[r2SCAN] Ge (space group Fd-3m, No. 227), Pd_Ge at the perfect screw dislocation, Burgers vector 1/2⟨110⟩, line along ⟨110⟩, core structure: glide set, reconstructed with a double period, one defect per 16.1 Å of line (remark: this method missed its lab check in Si; the clean dislocation would itself be charged): segregation energy to the dislocation for charge state 0, sign chosen so that positive means attraction = 1.36 eV